Simulation summary

formula & space group & system & theory & remark & result & measured \\
\hline
TaWN2 & Pmm2 & - & PBE & - & volume 10.5 Å³/atom & - \\
Rb2MoHgF6 & Fm-3m & - & vdW-DF-cx & - & net magnetization 0.20 Bohr magnetons per atom & - \\
CoPdNiSi6 & P3m1, trigonal & - & r2SCAN & - & E_f -0.32 eV atom⁻¹ & - \\
Li4NaF5 & I4/mmm, tetragonal & - & HSE06 & - & theoretical VBM–CBM gap 10.24 eV & - \\
Fe7Co & Im-3m & -2% biaxial strain in the (001) plane & r2SCAN & - & theoretical VBM–CBM gap 0.00 eV & - \\
TiNbMoSi6 & P2, monoclinic & - & PBEsol & - & mean density of states in a window of roughly ±0.2 eV centred on E_F 0.335 states/eV per atom & - \\
Pb2ZrTaO6 & P4/mmm, tetragonal & P = 12 GPa & PBEsol & - & theoretical VBM–CBM gap 0.00 eV & - \\
Sc2InGaSe6 & R3 & - & r2SCAN & - & a-axis lattice constant 6.768 Å; c lattice constant 18.29 Å; ρ_calc 5.137 g/cc; avg. NN distance r_NN 2.618 Å; minimum first-shell distance around In 2.668 Å; d_max from In to its first coordination shell 2.920 Å & - \\
Ag12Sn3Sb & Pmm2 & +1.5% uniaxial strain along [100], other dimensions held & PBEsol & - & mean density of states in a window of roughly ±0.4 eV centred on E_F 0.259 states/eV per atom; energy difference ΔE with respect to the unstrained lattice 1.844 meV/atom; σ_uniaxial (tensile > 0) 2.082 GPa & - \\
Cu5AuSn2 & Amm2, orthorhombic & - & PBE & - & mean density of states in a window of roughly ±0.2 eV centred on E_F 0.257 states/eV per atom & - \\
Hf2GeSiO8 & I-4, tetragonal & -3% [100] uniaxial strain & PBEsol & doubtful: the k-points may have missed a band edge, or a crossing of bands & m_e* 1.14 m_e & - \\
SnSi3C2Ge2 & Pmm2, orthorhombic & +2.4% equibiaxial strain in (001) & GFN1-xTB (tight binding) & - & mean density of states in a window of roughly ±0.2 eV centred on E_F 0.138 states/eV per atom; energy difference ΔE with respect to the unstrained lattice 8.637 meV/atom; average in-plane stress (tensile positive) 3.279 GPa & - \\
cubic LaAlO3 & Pm-3m & -2% biaxial strain in the (001) plane & PBE & - & theoretical E_g (direct) 3.391 eV & unstrained LaAlO3 (perovskite, R-3c): band gap = 5.6 eV \\
NiAs-type CrTe & - & +1% [11-20] uniaxial strain & WC & - & mean density of states in a window of roughly ±0.2 eV centred on E_F 0.491 states/eV per atom; avg. Fermi velocity v_F 3.791 10⁵ m/s; near-E_F spin polarization 58.47 %; maximum atom-resolved spin moment 3.740 μB & unstrained CrTe (NiAs type, P63/mmc): ordered moment = 2.45 μB (for Cr) \\
WReS4 & P-6m2, hexagonal & P = 6 GPa & r2SCAN+rVV10 & - & volume 16.4 Å³/atom & - \\
PbCdSeTe & R3m & +2.4% biaxial strain in the (10-10) plane, other dimensions held & PET-OMat-S (machine-learned potential) & - & energy difference ΔE with respect to the unstrained lattice 8.248 meV/atom; average in-plane stress (tensile positive) 1.524 GPa & - \\